DFT results

According to DFT (PBEsol), RbO8 (C2/m, no. 12) has a volume per atom of 13.9 Å^3/atom.